Calculated properties

r2SCAN meta-GGA predicts that V_O with added Se near the a-SiO₂/a-InGaZnO₄ interface (1.3 Å into the amorphous InGaZnO4 from interface 1) (remark: one site in one model; a metastable level in HSE06; the glass itself may hold the carrier; includes a wider rearrangement of the stack; an unsure charge correction; the same calculation in HSE06 missed its lab check) has a transition level above valence band of amorphous InGaZnO4 (+4/+3) of 1.48 eV. HSE06 hybrid DFT predicts that N on O's site with added H near the interface of amorphous Al2O3 on amorphous InGaZnO4 (0.2 Å into the amorphous InGaZnO4 from interface 1) (remark: one site in one model; the glass itself may hold the carrier; the passivant doesn't stay bonded at the defect; includes a wider rearrangement of the stack; its depth differs with its charge; this method missed its lab check) has a transition level above valence band of amorphous InGaZnO4 (+5/0) of 2.05 eV.